First-principles data

Compound  Symmetry  Case  Method  Remark  Result
Mg4SeSTe2  Aem2  -  DFT (PBEsol)  -  elastic-constant Debye temperature TD 222.3 K
Mn2Fe2Pt3  Imm2  -  MACE-MPA-0 (machine-learned potential)  -  cell volume per atom 13.8 A^3/atom
Co2IrNi  P4/mmm  -  MACE-MPA-0 (machine-learned potential)  -  ΔEf 0.05 eV atom⁻¹
antiperovskite Sr3SnO  -  +1.5% shear strain between [110] and [001]  r2SCAN meta-GGA  -  E_strain 0.818 meV/atom; shear stress 0.630 GPa
Mo3InC2  P63/mmc  -  HSE06 hybrid DFT  -  cell volume per atom 13.0 A^3/atom
CaTiIrAl  F-43m  -  PET-OMat-S (machine-learned potential)  -  G_Hill 35.60 GPa; Young's modulus (Voigt–Reuss–Hill average) 97.02 GPa; elastic tensor component C11 168.6 GPa; elastic tensor component C12 92.06 GPa; elastic tensor component C44 33.94 GPa; ν_VRH 0.362
BiAlO3  R-3c  -  HSE06 hybrid DFT  -  cell volume per atom 10.7 A^3/atom
Al4NP2Sb  Amm2  -  LAK  doubtful: it includes the strain energy of another functional's geometry  ΔEf -0.40 eV atom⁻¹
CrNi6Sn  P4/mmm  -  DFT (PBEsol)  -  computed Eg 0.00 eV
HfNbC2  P4/mmm  -  DFT-LDA  -  ΔEf -0.87 eV atom⁻¹
In4SiS4  Cc  -1% uniaxial strain along [010]  DFT (PBEsol)  -  longest In–X distance (X = first-shell neighbor) 3.674 Å; mean transverse strain ε_trans 0.414 %
MnOsSi2  P21  at 12 GPa  DFT-LDA  -  magnetic moment per atom 0.00 μB/atom
LaBi2O4Cl  P4/mmm  +1% biaxial strain in the (001) plane  PBEsol+D3(BJ)-ATM  -  E_strain 2.343 meV/atom; direction-averaged in-plane stress σip (positive for tension) 2.199 GPa
stannite Cu2CdSnS4  -  -  DFT-LDA  doubtful: it includes the strain energy of another functional's geometry  ΔEf -0.51 eV atom⁻¹
LaScNb2Si2  Ima2  -  HSE06 hybrid DFT  -  mean density of states in a window of roughly ±0.4 eV centred on EF 0.537 states/eV per atom
V3Se2Te4  P-6m2  -  rVV10  -  cell volume per atom 25.4 A^3/atom
CsAuZnSe2  Cmme  -  r2SCAN+D4  doubtful  average electron effective mass 0.35 m_0
AgCu3Bi3  I4mm  -  r2SCAN+SOC  -  cell volume per atom 21.4 A^3/atom
Heusler TiCo2Al  Fm-3m  +3% uniaxial strain along [001]  DFT (PBEsol)  -  ρ 6.652 g/cc; mean nearest-neighbour (NN) spacing 2.501 Å; minimum first-shell coordination distance d_min of Ti 2.501 Å; longest Ti–X distance (X = first-shell neighbor) 2.501 Å; mean transverse strain ε_trans -1.108 %
SiCl3  R-3  at 1 GPa  HSE06+D3  -  photon energy at which the absorption coefficient reaches 10 μm⁻¹ 6.491 eV; optical reflectivity at a wavelength of 589 nm 6.872 %; index of refraction at 589 nm 1.710; k at 589 nm 0.000; index of refraction at 193 nm 2.292; k at 193 nm 0.058
SnHgSe2  I-42d  -  DFT (PBEsol)  -  cell volume per atom 32.9 A^3/atom
RbTlZn2Bi2  P-3m1  -  DFT (PBEsol)  -  elastic tensor component C33 22.15 GPa; elastic tensor component C44 11.96 GPa; ν_VRH 0.285; longitudinal acoustic velocity (polycrystalline average) 2.413 km s⁻¹; shear sound speed (polycrystalline) 1.324 km s⁻¹; elastic-constant Debye temperature TD 138.8 K
Ti3NP  I4/mcm  -  MACE-MPA-0 (machine-learned potential)  without LO-TO splitting  maximum zone-center phonon frequency (no LO-TO splitting) 490 cm⁻¹
Sr3Cu2Fe2O5S2  I4/mmm  +2% biaxial strain in the (001) plane, other dimensions held  SevenNet-l3i5 (machine-learned potential)  -  E_strain 8.578 meV/atom; direction-averaged in-plane stress σip (positive for tension) 4.414 GPa
CaS2  Pa-3  -  vdW-DF-C09  -  cell volume per atom 23.7 A^3/atom
Mg14Si5O24  Pbam  -  HSE06 hybrid DFT  -  computed Eg 6.77 eV
MnAu9Cu2  P4/mmm  at 5 GPa  r2SCAN meta-GGA  -  unit cell dimension a 4.028 Å; c-axis lattice parameter 11.81 Å; ρ 16.94 g/cc; mean nearest-neighbour (NN) spacing 2.804 Å; minimum first-shell coordination distance d_min of Cu 2.787 Å; longest Cu–X distance (X = first-shell neighbor) 2.848 Å
MnCu2Ga  Fm-3m  started as I4/mmm  r2SCAN meta-GGA  -  ΔEf -0.15 eV atom⁻¹
BaLaTi2N5  P4/mmm  +1% uniaxial strain along [001]  r2SCAN meta-GGA  -  mean density of states in a window of roughly ±0.2 eV centred on EF 0.576 states/eV per atom; E_strain 0.805 meV/atom; σ_uniaxial (tensile > 0) 1.920 GPa
MoFe2Pt3  P4/mmm  -  PBEsol+SOC  -  mean density of states in a window of roughly ±0.2 eV centred on EF 0.715 states/eV per atom; largest local magnetic moment (spin contribution) 2.858 Bohr magnetons; largest magnitude of the atomic orbital moment μL 0.071 Bohr magnetons
Co2NiCu  P21/m  +3% uniaxial strain along [100], other dimensions held  r2SCAN meta-GGA  -  magnetic moment per atom 1.10 μB/atom
Ni6Al5Si  Cmmm  -  r2SCAN meta-GGA  -  mean density of states in a window of roughly ±0.4 eV centred on EF 0.376 states/eV per atom; G_Hill 79.76 GPa; Young's modulus (Voigt–Reuss–Hill average) 208.8 GPa; ν_VRH 0.309; longitudinal acoustic velocity (polycrystalline average) 6.837 km s⁻¹; shear sound speed (polycrystalline) 3.596 km s⁻¹